Simulation summary

Si(100)-(2×1):H with H–Si–Si–H dimers, C atom (in C3H9HfO3; bonded to 3 H and O; one of 3 alike) of the adsorbed product of the step Si-H* + Hf(OMe)4 → Si-Hf(OMe)3* + MeOH, θ = 0.85 nm⁻² by HSE06 ΔSCF on r2SCAN+rVV10 geometries (remark: not checked against measurements; the product may have lower forms) → C 1s core-electron binding energy shift (ΔCEBE) from C bonded to 3 H and O in an isolated Hf(OMe)4 molecule -0.40 eV
adsorbed HCl on Mo(110) by rev-vdW-DF2 (remark: this method missed its lab check; some starts fell apart, so it may be short-lived) → adsorption energy, with more negative values meaning stronger binding -0.36 eV
gaseous SiMe(NH2)3⁺, doublet, cation of: triamino(methyl)silane by ωB97X-D3(BJ) → minimum Hirshfeld spin population on a single amido ligand 0.01, maximum Hirshfeld spin population on a single amido ligand 0.49
monoclinic zirconium(IV) oxide, F_O–H_i, charge 0, on the O site with 3 Zr at 2.05 to 2.16 Å, atom: Zr with 1 H at 2.01 Å, 6 O at 2.10 to 2.26 Å and 1 F at 2.20 Å, 2.0 Å from the defect by r2SCAN ΔSCF (remark: such values missed their lab check, which had only other elements) → Zr 3d core-level shift relative to the perfect crystal -0.08 eV, initial-state component of the zirconium 3d XPS chemical shift, referenced to the defect-free host 0.08 eV, screening contribution to the Zr 3d binding-energy shift with respect to the pristine crystal -0.16 eV
clean TiN (100) facet, reaction Ru(dmbd)(CO)3 → Ru(dmbd)(CO)2* + CO* (Ru(dmbd)(CO)3 = tricarbonyl(2,3-dimethylbutadiene)ruthenium) at a full inhibitor layer of butanethiol (bound by BuSH → C4H9S* + ½ H2; 5.6 per nm²), less one molecule per cell,, cell footprint 1.78 nm², gas pressure set to 10 Pa by transition-state theory on r2SCAN+rVV10 (remark: not checked against measurements; a spectator ligand has slipped on or left its metal; from a constrained structure, not a true saddle; its electronic state is in doubt; other bonds change too; the inhibitors move aside, over an unknown barrier; the product can fall back, so it assumes a further step that takes 1 s; the reference layer relaxed to a lower form; with estimated vibrations) → log10 of the net rate per site in s⁻¹ at 150 °C, ignoring competing reactions -39.9, log10 of the net rate per site in s⁻¹ at 250 °C, ignoring competing reactions -35.4, log10 of the net rate per site in s⁻¹ at 350 °C, ignoring competing reactions -32.3
single W adatom on the W_0.75Ni_0.25 surface alloy on W(110) (alloyed in the top layer only) by r2SCAN+rVV10 (remark: this method missed its lab check on metal adatoms; the added element's arrangement is assumed) → energy of adsorption from the free atom (negative for stable adsorption) -7.152 eV
bixbyite diindium trioxide (Ia-3, cubic), point defect Rh_In, most stable geometry for each charge state by DFT (r2SCAN) (remark: the supercell may bias an open shell's anisotropy; not checked against measurements) → minimum principal component of the elastic dipole tensor, charge state +1, Fermi level at the valence band maximum (positive for expansion) -7.4 eV, middle of the three eigenvalues of the elastic dipole P, charge state q = +1, Fermi level pinned at the VBM, P > 0 for expansion -6.3 eV, highest principal component of the elastic dipole tensor, P_max (charge state +1, Fermi level at the valence band maximum, positive for expansion of the host) -5.6 eV
amorphous SiO2 surface with OH at an areal density of 4.1 nm⁻², Hf atom (in a molecule with no bond to the surface; bonded to O and 11 C) of intact adsorbed Hf(MeCp)2Me(OMe), θ = 0.69 nm⁻² by PBEsol ΔSCF on r2SCAN+rVV10 geometries (remark: its lab check passed, but had no case like this; one small patch, and a learned potential made the glass; the surface is metastable, as it has a lower form; its calibration, in a metal, may not carry over; less sure for a transition metal in a compound) → Hf 4f7/2 BE (vs. E_vac of the adsorbate-free surface, one-point calibration to experiment) 21.07 eV
amorphous InGaZnO4 of low density (5.24 g/cm³), O atom (bonded to 2 In and 1 Ga; 3.20 Å from the defect) at an O vacancy holding two H (charge 0; as two H on metals; the missing O was bonded to 2 In and 2 Zn; nearest metals Zn at 2.1 Å, In at 2.2 Å, Zn at 2.6 Å, In at 3.2 Å and Ga at 3.4 Å) by DFT (r2SCAN) (remark: not checked against measurements; a learned potential made the glass; includes a lasting rearrangement of the glass; with the core hole its sign may differ) → O 1s XPS binding energy shift (initial-state approximation) referenced to the mean of all O sites in the defect-free film -0.18 eV, initial-state oxygen 1s core-electron binding energy minus that of the same atom without the defect -0.19 eV
reaction of adsorbed RhCl3 with adsorbed BH2 to form adsorbed RhCl2 and BH2Cl on Rh(111) by optB88-vdW//rev-vdW-DF2 (remark: this method puts whole depositions too far uphill) → reaction energy for separately adsorbed reactants and products 0.15 eV
hexagonal rhenium diboride (P6_3/mmc, hexagonal), cell and coordinates from the r²SCAN meta-GGA by PBEsol + Boltzmann transport with a constant mean free path (remark: not checked against measurements) → transverse orbital magnetoresistance ratio averaged over three axes for field times mean free path of 100 T nm 0.15 %, transverse orbital magnetoresistance ratio averaged over three axes for field times mean free path of 1000 T nm 7.8 %, orbital contribution to the longitudinal magnetoresistance at Bλ = 100 T nm, averaged over x, y and z 0.064 %, orbital contribution to the longitudinal magnetoresistance at Bλ = 1000 T nm, averaged over x, y and z 3.6 %
gallium mononitride (P6_3mc, hexagonal), zirconium on a gallium site at an I2-type (0001) stacking fault, defect charge of +1 by HSE06 on r2SCAN geometries (remark: not checked against measurements) → dopant segregation energy at the site closest to the fault plane, taken from the side of the polar fault with the lower dopant energy, negative values meaning segregation is favored 0.228 eV, minimum segregation energy over sites near the planar fault, for the side of the polar fault on which the defect has the lower energy, negative if bound to the fault 0.002 eV
reaction Ni(Me-amd)2* → Ni(CH3NC(CH3)NCH2)(Me-amd)* + H* on Ni/Si-terminated NiSi(111), Me-amd: N,N'-dimethylacetamidinate by RPBE//rev-vdW-DF2 → activation energy (Ea) relative to the adsorbed reactant state 1.40 eV, energy of the activated complex relative to the reactant in the gas phase -0.96 eV
amorphous InGaO_x (In/Ga = 3/1), O atom (bonded to 3 In and 1 Ga at 1.98 to 2.25 Å), no defects, quench #3 by HSE06 on r2SCAN geometries (remark: such values missed their lab check; a learned potential made the glass) → NQCC C_Q for ¹⁷O -2.58 MHz
γ-TiAl(110) slab with one Ag-for-Al substitution in the top atomic layer of its Al-terminated surface, planes indexed using the cell with four atoms by rev-vdW-DF2 → height of the silver atom over the uppermost atoms of the pristine surface 0.11 Å, off-center displacement of Ag 0.11 Å, d_min(Ag–Al) 2.81 Å, d_min(Ag–Ti) 2.88 Å, AIM atomic charge q_Ag -0.83 e, largest atomic displacement in the host lattice 0.04 Å
the gas-phase ion-pair formation e⁻ + Rh(C2H4)(CO) → Rh(C2H4)⁻ + CO⁺ + e⁻ by PBE0-D3(BJ)//ωB97X-D3(BJ) (remark: not checked against measurements) → 0 K thermochemical limit for the reaction 15.38 eV
adsorbed CO on Ir(211) by RPBE//rev-vdW-DF2 (remark: the same calculation in rev-vdW-DF2 missed its lab check on binding energies) → adsorption free energy in the harmonic approximation at 200 °C and 10 Pa -0.99 eV, adsorption free energy in the harmonic approximation at 300 °C and 10 Pa -0.77 eV, adsorption free energy in the harmonic approximation at 400 °C and 10 Pa -0.54 eV
gas-phase reaction [InCl2(NEt2)]2 → 2 InCl2(NEt2) by a collision-limit estimate on r2SCAN-D4//PBE0-D3(BJ) (remark: not checked against measurements) → log10 of an upper bound on the high-pressure rate constant in s⁻¹ at 200 °C -5.1, log10 of an upper bound on the high-pressure rate constant in s⁻¹ at 300 °C -0.4, log10 of an upper bound on the high-pressure rate constant in s⁻¹ at 400 °C 2.8
indium mononitride, point defect P_In, charge state +2, free-carrier scattering neglected, defect concentration 1 × 10²⁰ cm⁻³, directionally averaged by HSE06 (partly with r2SCAN force constants) + T-matrix and Boltzmann transport (remark: the same calculation in r2SCAN missed its lab check on dopants that give free carriers; the defect's scattering is probably a little low) → lattice thermal conductivity at 300 K with defect scattering from force-constant changes only 68.0 W m⁻¹ K⁻¹
cyclo[C(CH2CH3)(O)CCCHCH]_ad + O_ad → cyclo[C(CH2CH3)(O)CCCCH]_ad + OH_ad on the (10-15) surface of Ru by harmonic transition-state theory on RPBE//rev-vdW-DF2 → log10(kf/s⁻¹) at 200 °C, per site at unit coverages -4.5, log10(kf/s⁻¹) at 300 °C, per site at unit coverages -1.4, log10(kf/s⁻¹) at 400 °C, per site at unit coverages 0.9, log10 of the reverse rate coefficient in s⁻¹ per surface site at 300 °C, for unit coverages of the reacting species 1.6
single Bi atom on defective monolayer h-BN (free-standing, single N vacancy), at the energy maximum along the penetration reaction coordinate by r2SCAN+rVV10 → out-of-plane position relative to the sheet center plane 0.05 Å, Bader effective charge of Bi, positive for electron loss -0.17 e, Hirshfeld spin moment of Bi 0.00 μB, M_tot 0 μB, distance of closest approach between Bi and B atoms 1.99 Å, energy required to deform the sheet 6.45 eV
HfSiO4 (I41/amd), F on O's site next to a vacancy of Si, charge -3, Cs symmetry, atom: the defect's F, with 2 Hf and 1 O as neighbours by HSE06 at r2SCAN's lattice → ωE (stiffest axis, all other atoms clamped) 487 cm⁻¹
gas-phase dissociative electron attachment e⁻ + Al(CH2Ph)Cl2 → Al(CH2Ph)Cl + Cl⁻ by r2SCAN-D4//ωB97X-D3(BJ) (remark: not checked against measurements) → 0 K thermochemical limit for the reaction 1.41 eV
Ti(0001) with adsorbed MoF6 and no other surface species or termination layer, non-dissociative adsorption, θ = 0.84 nm⁻² by r2SCAN+rVV10 (remark: the slab's magnetism is unchecked; the slab's magnetism is probably much exaggerated; at best metastable, as a reacted form is lower in r2SCAN+rVV10; a bond of the surface opens) → deformation energy of the substrate 1.55 eV, energy cost of distorting the adsorbate from its free geometry to its adsorbed geometry 5.46 eV, interaction energy of the strained adsorbate and surface in the distortion/interaction analysis -12.06 eV, nonlocal vdW term of the adsorption energy -0.38 eV
gas-phase reaction MoOF3 → MoOF2 + F by ωB97M-V//PBE0-D3(BJ) in PySCF → reaction enthalpy ΔrH at T = 298 K 448.9 kJ/mol
HfF4(100) slab, reaction Hf(CH3)3* + F* + Al(CH3)3(g) → Hf(CH3)4* + AlF(CH3)2(g) at a top Hf atom (originally bonded to 6 F), cell area 1.52 nm² by HSE06-D3(BJ)//r2SCAN+rVV10 (remark: not checked against measurements) → reaction energy of ligand uptake 0.87 eV
single manganese adatom on suspended monolayer MoSe2 (1H polytype) without defects, where the adatom comes to rest by r2SCAN+rVV10 → Bader effective charge of Mn, positive for electron loss 0.70 e, Hirshfeld spin moment of Mn 5.31 μB, M_tot 5 μB, distance of closest approach between Mn and Se atoms 2.61 Å
amorphous GaZnO_x (Ga/Zn = 1/2), Zn atom (neighbours O at 1.87, 1.93 and 1.94 Å; nearest metal Ga at 2.79 Å; 1.6 Å from the defect) at an O vacancy (charge +1; the missing O was bonded to 1 Ga and 2 Zn; nearest metals Zn at 1.6 Å, Ga at 1.8 Å, Zn at 2.4 Å, Ga at 3.2 Å and Zn at 3.4 Å) by HSE06 on r2SCAN geometries (remark: a learned potential made the glass; this form is never the stable one in HSE06) → s-projected atomic spin population (PAW sphere) 0.024 electrons, α minus β p-electron population in the atom's PAW sphere 0.047 electrons, spin-up minus spin-down d occupation in the atom's PAW sphere 0.016 electrons
the gas-phase reaction Si(OH) → Si + OH by a collision-limit estimate on ωB97M-V//PBE0-D3(BJ) (remark: not checked against measurements) → log10 of an upper bound on the high-pressure rate constant in s⁻¹ at 200 °C -38.8, log10 of an upper bound on the high-pressure rate constant in s⁻¹ at 300 °C -29.3, log10 of an upper bound on the high-pressure rate constant in s⁻¹ at 400 °C -22.5
Ti-substituted Hf0.5Zr0.5O2 (monoclinic, P21/c) with a Ti cation fraction of 18.8%, fully relaxed, single Hf13Zr13Ti6O64 SQS by r2SCAN+rVV10 → mean static dielectric constant at fixed strain 21.5, smallest principal value of εr^S (static) 16.6, intermediate principal value of the clamped static dielectric tensor 22.4, maximum principal static dielectric constant, strain-clamped 25.4
gaseous AlCl2(SMe)⁺, doublet, cation of: dichloro(methanethiolato)aluminium by ωB97X-D3(BJ) → Hirshfeld atomic charge of Al 0.63 e, Hirshfeld partial charge on each chlorine atom -0.08 e, Hirshfeld charge on the methanethiolato ligand 0.54 e, Al Hirshfeld spin population 0.04, Hirshfeld spin on each Cl 0.01, Hirshfeld spin population on the methanethiolato ligand 0.95
O vacancy near the amorphous Al2O3/amorphous InGaZnO4 interface, 4-coordinated site (all Al) in amorphous Al2O3, 5.1 Å away from interface 1 by hybrid DFT (HSE06) (remark: one site in one model; shallow levels aren't counted; a nearby site is lower; a lower state of another sort isn't counted; a lower structure may be missing) → most stable charge state over the full EF range of the a-InGaZnO4 bandgap 2 e